Simulation summary

With transition-state theory on RPBE//r2SCAN+rVV10, we obtain for the etch step (*Ge)SiCl3 + HCl(g) → *GeH + SiCl4(g) (HCl breaking the last Si-Ge back bond) on slab of Ge(111) whose top-layer atoms are each capped with one H (lateral cell size: 1.25 nm²) (remark: r2SCAN+rVV10 missed its lab check on barriers) a log₁₀ of the barrier-crossing rate (s⁻¹ per free site) from the gas phase at 25 °C and 1 Torr of -32.0, a log₁₀ of the barrier-crossing rate (s⁻¹ per free site) from the gas phase at 250 °C and 1 Torr of -17.1 and a log₁₀ of the barrier-crossing rate (s⁻¹ per free site) from the gas phase at 600 °C and 1 Torr of -9.1.
With transition-state theory on RPBE//r2SCAN+rVV10, we obtain for the etch step H2O2(g) → H2O (near the surface, with no covalent bond to it) + O (on a further Ge and its neighbour Si), with the surface's Ge-Si parted (the first reaction of H2O2 near the Si-Si back bond of (*GeH)(*Si)2SiH) on H-terminated Si0.5Ge0.5(100)-(2×1) with one H per dimer atom (near the site: one Si that starts bonded to Si at 2.35, Ge at 2.38, Ge at 2.40 and Ge at 2.41 Å, 1.22 nm² cell) (remark: r2SCAN+rVV10 missed its lab check on barriers; a structure isn't fully relaxed; another bond may react more easily; one random arrangement of the alloy) a log₁₀ of the barrier-crossing rate (s⁻¹ per free site) from the gas phase at 25 °C and 1 Torr of -10.6, a log₁₀ of the barrier-crossing rate (s⁻¹ per free site) from the gas phase at 250 °C and 1 Torr of -4.9 and a log₁₀ of the barrier-crossing rate (s⁻¹ per free site) from the gas phase at 600 °C and 1 Torr of -1.6.
Calculations on the reaction O-H* + InCp → O-In* + CpH (first ligand exchange) on a-InGaZnO4 slab with a surface OH concentration of 6.9 per nm² (computational cell spanning 1.16 nm^2) with transition-state theory on rev-vdW-DF2//r2SCAN+rVV10 (remark: r2SCAN+rVV10 missed its lab check on barriers; a higher saddle may lie on the way; one patch of a glass that a learned potential made) yield a log10 of the barrier-crossing rate in s⁻¹ per vacant site from the gas phase at 200 °C and 1 Torr of 4.4, a log10 of the barrier-crossing rate in s⁻¹ per vacant site from the gas phase at 300 °C and 1 Torr of 3.9, a log10 of the barrier-crossing rate in s⁻¹ per vacant site from the gas phase at 400 °C and 1 Torr of 3.6, a log10(k_f/s⁻¹) at 100 °C starting from the adsorbed pre-reaction complex of 7.3, a log10(k_f/s⁻¹) at 200 °C starting from the adsorbed pre-reaction complex of 8.5 and a log10(k_f/s⁻¹) at 300 °C starting from the adsorbed pre-reaction complex of 9.4.
Calculations on the reaction O-AlMeCl* + H2O2 → O-AlCl(OMe)* + H2O (oxidant's insertion; following O-H* + AlMe2Cl → O-AlMeCl* + CH4; the grafted Al is bonded to one O and two OH of the surface) on hydroxylated α-Al2O3(0001), with 15.3 bridging OH per nm² (1.37 nm² cell) with transition-state theory on RPBE//r2SCAN+rVV10 (remark: not checked against measurements; a structure isn't fully relaxed) yield a log10 of the barrier-crossing rate in s⁻¹ per vacant site from the gas phase at 100 °C and 1 Torr of -5.4, a log10 of the barrier-crossing rate in s⁻¹ per vacant site from the gas phase at 200 °C and 1 Torr of -4.1, a log10 of the barrier-crossing rate in s⁻¹ per vacant site from the gas phase at 300 °C and 1 Torr of -3.3 and a log10 of the barrier-crossing rate in s⁻¹ per vacant site from the gas phase at 400 °C and 1 Torr of -2.7.
Calculations on the reaction O-Zr(NMe2)3* + NH2 → O-Zr(NMe2)2(NMeCH2)* + NH3 (hydrogen abstraction by a radical; following O-H* + Zr(NMe2)4 → O-Zr(NMe2)3* + HNMe2; the grafted Zr is bonded to one O and one OH of the surface) on hydroxylated (101) surface of α-cristobalite SiO2, 4.9 OH nm⁻², all single silanols (1.63 nm² simulation cell) with transition-state theory on r2SCAN+rVV10 (remark: not checked against measurements; a lower path may exist; depends on whether the radical takes a hydrogen bond; the starting surface has a lower form) yield a log10 r (r in s⁻¹ per free site), from the gas phase at 1 Torr and 100 °C of 4.8, a log10 r (r in s⁻¹ per free site), from the gas phase at 1 Torr and 200 °C of 4.6, a log10 r (r in s⁻¹ per free site), from the gas phase at 1 Torr and 300 °C of 4.5 and a log10 r (r in s⁻¹ per free site), from the gas phase at 1 Torr and 400 °C of 4.4.
With transition-state theory on RPBE//r2SCAN+rVV10, we obtain for the reaction GeH3SiH3(g) → GeH2SiH3* + H* (dissociative adsorption; GeH2SiH3 goes to the Si adatom and H to the Si rest atom) at an adatom and the nearest rest atom (bare Si and bare Si) on bare Si(111)-(2×2) surface with adatoms (1.54 nm² simulation cell) (remark: r2SCAN+rVV10 missed its lab check on barriers) a log10 r (r in s⁻¹ per free site), from the gas phase at 1 Torr and 400 °C of -1.7, a log10 r (r in s⁻¹ per free site), from the gas phase at 1 Torr and 600 °C of -0.8, a log10 r (r in s⁻¹ per free site), from the gas phase at 1 Torr and 800 °C of -0.1 and a log10 r (r in s⁻¹ per free site), from the gas phase at 1 Torr and 1000 °C of 0.4.
With transition-state theory on ωB97M-V//r2SCAN+rVV10, we obtain for the ligand transfer F* + AlCl(CH3)2 → CH3* + AlFCl(CH3), which hands CH3 to a top Zr atom (originally bonded to 6 F) on β-ZrF4 (-111) facet (in-plane supercell area: 1.80 nm2) (remark: r2SCAN+rVV10 missed its lab check on barriers; a higher saddle may lie on the way; a lower path may exist; the barrier may be largely the molecule's release from another site; the products lie above the transition state) a log10 r (r in s⁻¹ per free site) from the gas phase at 1 Torr, 350 °C of 4.5, a log10 of the rate coefficient in s⁻¹ for crossing the activation barrier from the adsorbed state, 150 °C of 6.6, a log10 of the rate coefficient in s⁻¹ for crossing the activation barrier from the adsorbed state, 250 °C of 7.5 and a log10 of the rate coefficient in s⁻¹ for crossing the activation barrier from the adsorbed state, 350 °C of 8.2.
Calculations on the etch step (*C)3Si• + SF6(g) → (*C)3SiF + SF5(g) (the dangling bond taking F from SF6) on 4H-SiC(0001), with one H on each top Si atom (0.98 nm² cell) with transition-state theory on HSE06-D3(BJ)//r2SCAN+rVV10 with a ωB97M-V cluster correction (remark: r2SCAN+rVV10 missed its lab check on barriers; on the hexagonally stacked one of this polytype's two terraces; semilocal DFT tends to lower or remove radicals' barriers) yield a log₁₀ of the barrier-crossing rate (s⁻¹ per free site) from the gas phase at 25 °C and 1 Torr of -2.2, a log₁₀ of the barrier-crossing rate (s⁻¹ per free site) from the gas phase at 250 °C and 1 Torr of 0.3, a log₁₀ of the barrier-crossing rate (s⁻¹ per free site) from the gas phase at 600 °C and 1 Torr of 1.9, a log₁₀[k(25 °C)/s⁻¹] for reaction from the adsorbed complex of 6.4 and a log₁₀[k(250 °C)/s⁻¹] for reaction from the adsorbed complex of 9.4.